formula, space group, case, functional, remark, formation energy [eV]
In6GaPAs6, #44, "neutral arsenic vacancy defect (Vac(As)) (site 6 of 6), 28 atoms per supercell, pure elements as reference", r²SCAN+SOC, doubtful: it includes the strain energy of another functional's geometry, 2.53
Sc3Pd12Sb, #123, "neutral scandium vacancy defect (Vac(Sc)) (site 1 of 2), 32 atoms per supercell, pure elements as reference", r2SCAN, -, 5.10